Relaxed structures from a DFT study of Ga on Hf's site near the interface of amorphous HfO2 on amorphous InGaZn4O7

They can include metastable forms and reference structures, such as a clean host or a free molecule. Learned potentials proposed many of the starting structures, and made any amorphous part.

A periodic cell (Ga12Hf39In11O157Zn44, net moment 1 μB), relaxed in r2SCAN:
263
Lattice="11 0 0 0 11 0 0 0 26.5684" pbc="T T T"
O 4.392 8.57 0.155
O 10.959 7.137 0.565
O 2.951 6.458 0.662
In 1.453 2.535 0.849
O 9.687 9.521 0.828
O 6.765 8.899 0.936
Zn 0.126 10.799 0.997
Zn 7.352 7.058 1.112
O 1.924 10.008 1.186
Zn 5.848 1.73 1.325
O 6.167 5.519 1.334
Zn 2.87 8.369 1.432
In 7.898 10.519 1.434
O 1.269 4.49 1.479
O 5.163 10.913 1.508
O 10.867 1.559 2.011
Zn 4.423 6.024 1.968
Zn 3.327 0.056 2.1
O 7.837 1.462 2.066
Zn 10.14 7.944 2.164
O 2.615 1.843 2.459
Zn 5.534 9.127 2.509
O 5.411 3.144 2.569
Ga 9.291 2.341 2.714
O 8.883 4.106 2.667
Zn 6.906 4.302 2.691
O 8.422 7.245 2.783
O 4.211 7.801 2.884
Zn 1.474 5.173 3.223
O 3.46 5.4 3.61
O 7.05 9.995 3.557
Zn 0.973 1.83 3.709
In 3.737 3.19 3.716
O 0.106 6.488 3.66
O 10.263 9.168 3.878
O 3.941 10.594 3.983
In 9.034 5.692 4.109
Zn 5.751 0.225 4.363
O 1.715 3.51 4.432
Zn 8.179 8.681 4.405
O 9.908 1.863 4.473
O 7.076 4.868 4.611
Ga 3.602 7.034 4.605
O 2.171 8.352 4.557
Zn 10.104 10.93 4.689
Ga 0.385 7.946 4.76
O 5.013 2.052 5.036
O 1.242 0.293 5.082
Ga 2.717 10.029 5.162
Zn 6.35 3.356 5.474
O 8.265 7.201 5.65
O 5.039 7.377 5.706
Zn 1.036 4.683 5.9
O 10.034 4.952 5.856
Zn 9.545 3.056 6.074
Zn 6.522 6.14 6.079
O 8.891 10.395 6.102
O 2.372 6.092 6.251
O 5.994 10.836 6.37
Ga 1.17 1.345 6.633
O 0.081 7.939 6.568
O 7.756 2.416 6.723
Zn 5.359 8.978 6.737
Zn 4.665 1.295 6.768
Ga 7.675 0.497 6.926
O 0.443 2.989 6.908
O 5.346 4.506 6.872
O 3.283 9.489 6.873
In 9.457 6.577 7.312
O 2.841 1.128 7.391
Zn 10.188 9.57 7.363
Zn 3.704 5.301 7.468
Zn 1.985 7.667 7.54
O 0.101 0.296 7.711
O 7.626 5.529 7.96
O 6.346 8.344 8.339
In 6.581 3.654 8.408
O 5.227 2.019 8.497
Ga 2.662 10.462 8.462
O 7.694 0.272 8.742
Zn 0.638 3.889 8.698
O 10.687 5.577 8.719
O 9.399 8.393 8.748
O 3.492 6.902 8.832
O 1.463 9.088 8.836
O 2.603 4.151 8.872
Zn 3.316 2.364 9.205
Ga 0.242 0.933 9.443
Zn 4.635 8.361 9.444
Zn 5.748 0.549 9.621
In 6.739 6.465 9.596
O 4.198 10.256 9.585
O 2.047 0.783 9.83
O 10.683 2.607 9.809
In 7.707 9.349 9.797
O 5.348 4.899 10.018
In 10.948 8.947 10.308
Zn 8.274 1.359 10.422
O 7.373 3.126 10.396
In 3.291 5.517 10.438
O 10.104 10.888 10.384
Ga 10.287 5.921 10.455
O 6.058 8.003 10.849
O 8.435 6.127 10.87
O 4.081 2.106 11.035
O 0.544 7.114 11.07
O 6.908 10.994 11.095
Zn 5.58 3.366 11.357
O 8.942 8.875 11.498
In 3.333 10.991 11.527
Zn 8.418 4.275 11.63
O 10.42 4.561 11.717
Zn 10.777 2.638 11.77
O 1.588 9.803 11.919
O 2.293 4.603 12.068
O 3.719 6.901 12.082
Zn 2.073 7.964 12.169
Zn 9.42 10.635 12.248
O 9.088 1.61 12.288
Zn 2.75 2.676 12.392
Zn 8.31 7.389 12.542
Ga 5.176 7.955 12.569
O 4.718 9.745 12.579
Zn 6.384 10.788 12.945
O 1.026 1.832 12.967
Zn 0.565 5.463 13.062
O 5.151 4.023 13.158
O 6.558 7.038 13.415
O 3.723 0.944 13.458
O 8.184 4.116 13.555
Zn 3.49 5.131 13.604
Zn 1.053 10.875 13.69
O 6.549 1.622 13.785
O 1.403 7.125 13.773
Ga 8.278 2.284 13.858
O 9.564 6.674 13.871
O 10.215 9.981 13.877
Zn 6.485 5.096 13.978
Zn 10.76 8.133 14.331
O 7.167 9.605 14.295
O 2.962 3.216 14.386
O 10.939 4.278 14.63
Zn 4.088 10.27 14.602
Hf 4.814 2.243 14.678
O 4.53 8.218 14.722
O 2.193 9.731 14.878
Hf 1.149 2.706 14.987
O 9.315 1.532 15.179
Hf 9.29 5.274 15.336
O 3.123 5.761 15.43
Hf 2.591 7.717 15.42
Hf 8.754 10.332 15.381
Hf 6.515 7.856 15.534
O 0.991 0.868 15.597
O 7.27 5.905 15.608
O 4.783 0.697 16.022
O 5.118 3.774 16.033
O 8.481 8.351 16.115
O 8.21 3.774 16.226
O 0.658 7.94 16.154
O 7.567 0.456 16.589
O 10.271 10.001 16.618
O 1.852 3.317 16.81
Hf 1.327 10.281 16.862
O 5.387 6.57 17.021
O 5.884 9.106 17.023
Hf 3.404 4.637 17.119
O 9.828 6.031 17.118
Hf 8.759 2.087 17.215
O 2.914 8.777 17.186
Hf 6.613 4.72 17.376
Hf 10.114 8.037 17.469
Hf 5.854 0.074 17.681
O 1.956 0.699 18.083
O 10.27 3.517 18.056
Hf 4.474 7.925 18.201
O 10.153 1.031 18.307
O 7.258 2.846 18.325
O 2.979 6.226 18.31
Hf 0.921 2.302 18.527
O 4.9 4.262 18.503
O 0.353 9.388 18.646
O 7.7 5.805 18.739
O 8.767 8.664 18.923
O 4.72 9.887 18.972
O 7.467 0.257 19.067
O 5.094 1.493 19.228
O 2.328 3.794 19.228
Hf 9.587 5.117 19.183
O 0.282 6.832 19.311
Hf 9.359 10.607 19.587
O 5.651 7.418 19.833
Hf 4.197 3.23 20.101
Hf 1.849 5.672 20.083
Hf 7.227 2.007 20.321
Hf 7.675 7.685 20.303
O 8.668 3.637 20.37
Hf 1.081 8.777 20.376
O 0.652 1.986 20.526
O 2.767 7.575 20.594
O 2.404 10.316 20.583
Hf 4.358 10.967 20.572
O 10.962 4.663 20.737
O 8.995 1.13 20.854
O 8.999 6.399 20.937
O 5.912 3.425 21.117
O 10.893 10.346 21.067
O 3.349 1.667 21.221
O 3.583 5.015 21.185
O 8.353 9.507 21.293
O 6.173 0.547 21.473
Hf 10.035 2.75 21.571
Hf 4.696 7.361 21.667
Hf 1.598 0.713 21.879
O 4.749 9.43 21.867
O 10.966 8.008 22.074
O 6.725 7.953 22.174
O 1.407 5.957 22.307
Hf 10.224 5.901 22.485
O 7.887 2.557 22.671
O 5.728 5.877 22.653
Hf 6.627 9.991 22.729
O 10.835 1.159 22.945
Hf 9.912 9.882 22.87
O 1.739 3.26 22.961
Hf 6.552 4.087 22.985
Hf 2.955 4.696 23.137
O 1.721 9.736 23.053
O 10.301 3.948 23.212
O 8.274 5.516 23.448
O 3.57 7.284 23.36
Hf 1.546 7.732 23.472
O 8.304 10.896 23.545
O 4.625 3.513 23.633
O 5.752 0.816 23.822
O 2.314 1.019 23.846
O 8.839 8.295 23.799
Hf 7.105 7.11 24.136
Hf 0.555 2.445 24.494
O 10.96 6.714 24.482
O 6.069 8.965 24.522
Hf 7.775 1.517 24.618
O 10.831 9.666 24.732
Hf 4.042 1.919 24.843
Zn 9.155 4.147 24.91
O 2.462 5.663 24.863
O 7.206 3.586 24.978
O 9.552 2.065 25.141
Hf 1.963 10.408 25.101
O 5.617 6.121 25.267
O 2.141 8.364 25.308
Hf 3.913 7.149 25.474
O 2.411 2.926 25.601
Hf 9.864 8.111 25.64
O 3.907 10.971 25.566
O 10.997 4.094 25.749
O 8.211 6.993 25.921
O 6.997 0.314 26.114
O 0.86 0.889 26.051
Ga 5.543 9.971 26.216
O 5.099 2.638 26.342
Zn 5.923 4.408 26.266
Hf 1.091 5.657 26.403

A periodic cell (Ga12Hf39In11O157Zn44, charge +1), relaxed in HSE06:
263
Lattice="11 0 0 0 11 0 0 0 26.5684" pbc="T T T"
O 5.041 8.81 0.206
O 3.061 6.684 0.625
O 0.033 7.213 0.597
In 1.474 2.55 0.863
O 9.504 9.529 0.879
Zn 10.994 10.834 0.969
Zn 7.335 6.916 1.103
O 6.162 8.598 1.099
O 6.086 5.462 1.312
O 1.873 10.024 1.255
Zn 5.864 1.838 1.387
O 1.428 4.548 1.416
In 7.567 10.413 1.532
Zn 2.684 8.366 1.583
O 10.847 1.602 1.987
Zn 4.379 6.004 2.025
Zn 3.347 0.059 2.115
O 5.305 0.114 2.056
O 7.801 1.402 2.124
Zn 10.066 7.965 2.187
O 2.587 1.825 2.48
O 5.328 3.223 2.608
Ga 9.246 2.306 2.712
O 8.84 4.074 2.685
Zn 6.867 4.308 2.716
O 8.38 7.174 2.718
O 4.013 7.751 2.925
Zn 5.323 9.089 2.992
Zn 1.392 5.147 3.205
O 3.389 5.37 3.631
O 7.04 9.836 3.565
Zn 0.926 1.803 3.705
In 3.656 3.208 3.73
O 0.04 6.451 3.68
O 10.219 9.125 3.919
O 3.888 10.436 4.046
Zn 5.644 0.397 4.131
In 8.98 5.674 4.112
O 1.627 3.506 4.4
O 9.886 1.827 4.464
O 7.037 4.861 4.622
O 2.077 8.303 4.627
Zn 8.215 8.729 4.578
Ga 3.472 6.95 4.705
Zn 10.103 10.909 4.715
Ga 0.307 7.886 4.803
O 4.918 2.09 5.034
O 1.206 0.27 5.1
Ga 2.636 9.968 5.223
Zn 6.296 3.356 5.5
O 5.006 7.396 5.633
O 8.245 7.155 5.669
Zn 0.983 4.65 5.896
O 9.987 4.923 5.857
Zn 9.513 3.023 6.065
Zn 6.463 6.142 6.065
O 8.844 10.34 6.086
O 2.358 6.055 6.247
O 5.962 10.837 6.246
O 0.026 7.886 6.608
Zn 4.634 1.238 6.739
Ga 1.139 1.318 6.654
O 7.716 2.383 6.696
Zn 5.324 8.989 6.702
Ga 7.61 0.466 6.883
O 0.425 2.966 6.916
O 5.327 4.527 6.895
O 3.231 9.438 6.919
In 9.418 6.519 7.332
O 2.812 1.074 7.381
Zn 10.142 9.542 7.388
Zn 3.663 5.267 7.519
Zn 1.941 7.651 7.583
O 0.044 0.283 7.708
O 7.612 5.493 8.001
O 6.294 8.325 8.317
In 6.546 3.641 8.416
O 5.2 2.006 8.464
Ga 2.628 10.438 8.492
O 7.637 0.229 8.698
Zn 0.61 3.865 8.717
O 10.671 5.562 8.734
O 3.436 6.88 8.846
O 9.336 8.364 8.755
O 2.581 4.133 8.902
O 1.394 9.092 8.857
Zn 3.3 2.34 9.2
Ga 0.222 0.905 9.442
Zn 4.609 8.335 9.433
Zn 5.723 0.53 9.588
In 6.732 6.444 9.609
O 4.168 10.236 9.598
O 2.024 0.775 9.821
O 10.667 2.574 9.819
In 7.658 9.334 9.787
O 5.331 4.894 10.024
In 10.868 8.922 10.295
Zn 8.255 1.341 10.409
O 7.351 3.108 10.386
O 10.072 10.871 10.373
In 3.29 5.506 10.459
Ga 10.267 5.908 10.466
O 6.061 7.994 10.827
O 8.419 6.101 10.881
O 4.064 2.089 11.029
O 0.488 7.129 11.088
O 6.895 10.991 11.068
Zn 5.562 3.347 11.36
O 8.907 8.868 11.483
In 3.336 10.989 11.534
Zn 8.422 4.243 11.625
O 10.425 4.547 11.714
Zn 10.768 2.619 11.778
O 1.6 9.837 11.944
O 3.704 6.954 12.019
O 2.313 4.616 12.095
Zn 2.046 7.982 12.151
Zn 9.401 10.62 12.237
O 9.076 1.602 12.291
Zn 2.758 2.679 12.407
Zn 8.309 7.375 12.541
Ga 5.168 7.962 12.542
O 4.724 9.749 12.58
Zn 6.378 10.805 12.928
O 1.032 1.853 12.988
Zn 0.553 5.471 13.067
O 5.154 4.024 13.166
O 6.537 7.04 13.406
O 3.752 0.961 13.45
O 8.196 4.11 13.561
Zn 3.486 5.107 13.645
Zn 1.055 10.881 13.694
O 6.559 1.631 13.78
O 1.41 7.14 13.774
Ga 8.288 2.284 13.869
O 9.57 6.669 13.876
O 10.212 9.99 13.868
Zn 6.508 5.095 13.97
Zn 10.758 8.138 14.319
O 7.184 9.608 14.266
O 2.974 3.213 14.415
O 10.956 4.291 14.646
Zn 4.085 10.278 14.598
Hf 4.83 2.253 14.675
O 4.522 8.22 14.726
O 2.198 9.752 14.903
Hf 1.151 2.709 14.993
O 9.341 1.556 15.188
Hf 9.305 5.274 15.354
Hf 2.587 7.735 15.415
Hf 8.755 10.353 15.356
O 3.124 5.777 15.456
Hf 6.521 7.865 15.498
O 0.996 0.879 15.614
O 7.295 5.913 15.602
O 4.779 0.711 16.015
O 5.145 3.791 16.047
O 8.49 8.369 16.088
O 0.652 7.986 16.153
O 8.237 3.781 16.254
O 7.533 0.513 16.49
O 10.248 10.036 16.623
O 1.861 3.326 16.82
Hf 1.319 10.295 16.866
O 5.428 6.59 17.01
O 5.901 9.128 16.981
Hf 3.424 4.638 17.126
O 9.846 6.052 17.14
Hf 8.757 2.063 17.237
O 2.91 8.77 17.197
Hf 6.633 4.746 17.37
Hf 10.088 8.072 17.433
Hf 5.873 0.096 17.633
O 1.981 0.695 18.092
O 10.293 3.528 18.097
Hf 4.508 7.951 18.164
O 10.214 1.057 18.291
O 7.3 2.928 18.349
O 3.021 6.232 18.324
Hf 0.959 2.311 18.518
O 4.933 4.287 18.506
O 0.317 9.412 18.655
O 7.734 5.864 18.779
O 7.591 0.369 18.926
O 8.756 8.693 18.898
O 4.77 9.899 18.938
O 5.119 1.512 19.181
O 2.379 3.804 19.222
Hf 9.614 5.105 19.204
O 0.376 6.875 19.381
Hf 9.42 10.617 19.563
O 5.66 7.421 19.808
Hf 4.237 3.236 20.09
Hf 1.927 5.693 20.079
Hf 7.706 7.626 20.222
Hf 7.266 2.017 20.279
O 8.69 3.67 20.427
Hf 1.101 8.756 20.361
O 0.694 2.004 20.537
Hf 4.392 10.98 20.527
O 2.808 7.582 20.632
O 2.442 10.293 20.597
O 9.034 1.148 20.826
O 0.01 4.684 20.752
O 9.072 6.418 20.936
O 5.947 3.403 21.124
O 10.937 10.348 21.066
O 3.382 1.665 21.198
O 3.636 5.018 21.195
O 6.243 0.496 21.311
O 8.441 9.536 21.28
Hf 10.072 2.737 21.572
Hf 4.756 7.403 21.651
O 4.794 9.446 21.835
Hf 1.633 0.704 21.852
O 0.03 8.004 22.105
O 6.804 7.97 22.085
Hf 10.309 5.899 22.45
O 1.464 5.982 22.361
Hf 6.723 10.038 22.569
O 7.907 2.511 22.711
O 5.818 5.907 22.655
Hf 9.988 9.868 22.873
O 10.898 1.185 22.954
O 1.845 3.332 23.049
Hf 6.615 4.083 22.965
O 1.627 9.773 23.074
O 10.364 3.945 23.203
Hf 3.058 4.771 23.157
O 3.63 7.255 23.359
O 8.355 5.516 23.457
Hf 1.615 7.757 23.501
O 8.351 10.869 23.561
O 4.699 3.553 23.655
O 2.388 1.019 23.822
O 8.922 8.278 23.803
O 5.756 0.694 24.035
Hf 7.182 7.115 24.05
O 6.023 8.914 24.33
Hf 0.599 2.506 24.493
Hf 7.784 1.496 24.613
O 0.091 6.781 24.568
Hf 4.089 1.94 24.809
O 10.865 9.679 24.827
Zn 9.184 4.124 24.889
O 2.624 5.731 24.937
O 7.226 3.589 24.959
O 9.557 2.101 25.127
Hf 1.913 10.489 25.088
O 5.688 6.17 25.255
O 2.422 8.517 25.278
Hf 4.054 7.247 25.469
Ga 5.566 10.329 25.498
O 2.446 2.903 25.631
O 3.82 0.025 25.729
O 0.042 4.164 25.738
Hf 9.871 8.149 25.698
O 8.164 7.124 25.941
O 0.829 0.935 26.062
O 7.085 0.155 26.199
Zn 5.923 4.395 26.221
O 5.162 2.596 26.334
Hf 1.147 5.715 26.368

A periodic cell (Ga12Hf39In11O157Zn44, net moment 1 μB), relaxed in HSE06:
263
Lattice="11 0 0 0 11 0 0 0 26.5684" pbc="T T T"
O 4.563 8.618 0.346
O 3.012 6.552 0.624
O 0.002 7.166 0.562
In 1.474 2.531 0.846
O 9.607 9.515 0.852
Zn 0.108 10.786 1.001
Zn 7.395 6.889 1.121
O 6.597 8.663 1.184
O 6.129 5.438 1.329
Zn 5.861 1.765 1.375
O 1.344 4.504 1.442
O 1.856 9.963 1.425
Zn 2.82 8.341 1.498
In 7.778 10.445 1.458
O 5.189 10.931 1.524
O 10.878 1.576 1.997
Zn 4.408 6.029 1.987
Zn 3.32 0.062 2.112
O 7.844 1.413 2.051
Zn 10.16 7.933 2.172
O 2.626 1.845 2.462
Ga 9.282 2.309 2.696
O 5.432 3.092 2.677
O 8.874 4.075 2.685
Zn 6.895 4.283 2.723
Zn 5.385 9.151 2.719
O 8.451 7.194 2.77
O 4.129 7.742 2.965
Zn 1.472 5.146 3.206
O 3.461 5.343 3.617
O 7.045 9.983 3.565
Zn 0.965 1.811 3.699
In 3.721 3.175 3.743
O 0.108 6.46 3.686
O 10.247 9.135 3.909
O 3.996 10.508 3.983
In 9.035 5.659 4.122
Zn 5.764 0.247 4.43
O 1.692 3.49 4.417
Zn 8.194 8.656 4.402
O 9.903 1.832 4.456
O 7.081 4.848 4.632
O 2.148 8.332 4.626
Ga 3.552 6.959 4.676
Zn 10.102 10.912 4.699
Ga 0.372 7.916 4.788
O 1.278 0.289 5.081
O 4.975 2.042 5.084
Ga 2.728 10.004 5.164
Zn 6.336 3.341 5.506
O 8.272 7.175 5.647
O 5.019 7.351 5.73
Zn 1.02 4.652 5.885
O 10.019 4.923 5.864
Zn 9.543 3.018 6.069
Zn 6.51 6.129 6.079
O 8.88 10.395 6.107
O 2.376 6.057 6.208
O 5.986 10.813 6.403
Ga 1.184 1.321 6.641
O 0.066 7.907 6.595
O 7.75 2.391 6.73
Zn 4.668 1.281 6.818
Zn 5.294 8.93 6.838
Ga 7.663 0.481 6.946
O 0.448 2.962 6.907
O 5.342 4.484 6.899
O 3.271 9.502 6.892
In 9.438 6.548 7.316
O 2.84 1.116 7.416
Zn 10.16 9.553 7.359
Zn 3.704 5.311 7.478
Zn 1.983 7.668 7.555
O 0.103 0.277 7.704
O 7.609 5.533 7.984
In 6.564 3.671 8.439
O 6.259 8.325 8.434
O 5.229 2.026 8.536
Ga 2.661 10.454 8.497
Zn 0.618 3.878 8.698
O 10.671 5.571 8.72
O 9.347 8.386 8.738
O 7.678 0.247 8.753
O 3.466 6.882 8.767
O 2.58 4.156 8.911
O 1.449 9.094 8.864
Zn 3.303 2.369 9.22
Ga 0.246 0.92 9.433
Zn 5.74 0.517 9.617
In 6.739 6.491 9.614
O 4.181 10.243 9.638
Zn 4.552 8.302 9.687
O 2.043 0.793 9.831
O 10.67 2.587 9.801
In 7.677 9.348 9.835
O 5.344 4.94 10.047
In 10.877 8.935 10.255
Zn 8.26 1.366 10.429
O 7.358 3.139 10.407
In 3.285 5.554 10.424
O 10.104 10.887 10.37
Ga 10.285 5.926 10.454
O 8.444 6.111 10.866
O 6.22 8.038 10.934
O 6.914 0.017 11.1
O 4.044 2.146 11.058
O 0.509 7.147 11.055
Zn 5.554 3.385 11.369
O 8.972 8.879 11.492
In 3.335 0.03 11.552
Zn 8.447 4.272 11.626
O 3.735 7.322 11.585
O 10.469 4.566 11.702
Zn 10.76 2.63 11.76
O 1.588 9.909 11.974
Zn 2.023 8.043 12.118
O 2.413 4.736 12.155
Zn 9.462 10.636 12.238
O 9.086 1.61 12.296
Zn 2.738 2.732 12.414
Zn 8.292 7.393 12.525
Ga 5.174 8.013 12.59
O 4.745 9.813 12.619
O 1.024 1.896 12.977
Zn 6.41 10.825 12.953
Zn 0.565 5.494 13.075
O 5.15 4.016 13.201
O 6.533 7.015 13.411
O 3.722 0.985 13.463
O 8.206 4.111 13.548
O 1.453 7.162 13.738
Zn 1.07 10.881 13.71
O 6.565 1.64 13.811
Zn 3.487 5.002 13.805
Ga 8.296 2.289 13.878
O 9.577 6.66 13.857
O 10.22 9.983 13.88
Zn 6.519 5.087 13.962
Zn 10.759 8.126 14.313
O 7.18 9.585 14.265
O 2.933 3.182 14.439
O 10.947 4.301 14.64
O 4.506 8.137 14.628
Zn 4.086 10.282 14.591
Hf 4.816 2.232 14.692
O 2.224 9.742 14.924
Hf 1.099 2.688 15.003
O 9.357 1.55 15.182
Hf 9.292 5.273 15.354
Hf 2.582 7.725 15.423
Hf 8.755 10.321 15.357
O 3.063 5.758 15.524
Hf 6.518 7.834 15.507
O 0.982 0.838 15.584
O 7.28 5.886 15.606
O 4.782 0.682 16.009
O 5.066 3.765 16.06
O 0.642 7.967 16.137
O 8.494 8.331 16.056
O 8.219 3.756 16.227
O 7.548 0.479 16.499
O 10.239 10.007 16.631
O 1.807 3.297 16.822
O 5.861 9.114 16.945
Hf 1.306 10.277 16.871
O 5.413 6.584 17.007
O 9.841 6.033 17.136
Hf 8.751 2.057 17.228
Hf 3.372 4.6 17.189
O 2.905 8.743 17.203
Hf 6.61 4.697 17.373
Hf 10.079 8.04 17.45
Hf 5.878 0.068 17.64
O 1.947 0.695 18.072
O 10.257 3.515 18.074
Hf 4.5 7.917 18.188
O 10.19 1.044 18.29
O 7.253 2.839 18.319
O 3.02 6.225 18.359
Hf 0.91 2.3 18.532
O 4.909 4.261 18.524
O 7.692 5.744 18.726
O 0.27 9.399 18.676
O 8.674 8.644 18.821
O 4.758 9.877 18.927
O 7.551 0.283 18.956
O 5.104 1.489 19.184
O 2.348 3.812 19.199
Hf 9.545 5.074 19.207
O 0.352 6.883 19.379
Hf 9.407 10.559 19.548
O 5.682 7.482 19.85
Hf 4.208 3.236 20.119
Hf 1.881 5.691 20.099
Hf 7.22 1.938 20.297
Hf 7.709 7.752 20.345
O 8.651 3.599 20.379
Hf 1.082 8.76 20.39
O 0.645 2.01 20.538
O 2.398 10.313 20.516
Hf 4.34 10.979 20.491
O 2.794 7.582 20.626
O 8.997 1.079 20.841
O 10.945 4.678 20.753
O 8.99 6.398 20.946
O 5.919 3.363 21.14
O 10.954 10.374 21.082
O 3.337 1.661 21.17
O 3.594 4.985 21.201
O 8.627 9.389 21.176
O 6.182 0.421 21.335
Hf 10.005 2.713 21.586
Hf 4.725 7.455 21.669
Hf 1.587 0.688 21.837
O 4.584 9.5 21.927
O 10.995 8.011 22.109
O 6.705 8.19 22.215
O 1.417 5.979 22.317
Hf 10.258 5.894 22.46
O 5.879 5.961 22.568
O 7.896 2.533 22.69
Hf 9.838 9.874 22.812
Hf 6.264 10.203 22.941
O 10.848 1.165 22.954
O 1.765 3.332 23.026
Hf 6.578 4.095 22.969
O 1.745 9.738 23.015
O 10.303 3.942 23.202
Hf 2.985 4.761 23.163
O 3.596 7.224 23.334
O 8.299 5.522 23.489
Hf 1.573 7.739 23.496
O 8.169 10.835 23.494
O 4.65 3.608 23.668
O 2.349 1.048 23.791
O 8.86 8.273 23.807
O 5.69 0.886 23.978
Hf 7.124 7.142 24.061
Hf 0.558 2.491 24.488
O 0.016 6.736 24.52
Hf 7.736 1.487 24.619
O 5.765 8.89 24.604
O 10.851 9.639 24.713
Hf 4.069 1.942 24.825
Zn 9.145 4.121 24.895
O 2.523 5.762 24.887
O 7.19 3.557 24.957
Hf 1.892 10.465 24.989
O 9.521 2.06 25.117
O 5.643 6.117 25.22
O 2.313 8.481 25.281
Hf 4.034 7.269 25.446
O 2.393 2.939 25.61
Hf 9.868 8.117 25.644
O 3.765 0.033 25.677
O 10.99 4.128 25.741
O 8.175 7.074 25.925
O 0.839 0.89 26.048
O 7.037 0.142 26.149
Zn 5.891 4.394 26.215
Ga 5.375 10.172 26.204
O 5.094 2.619 26.376
Hf 1.128 5.673 26.378
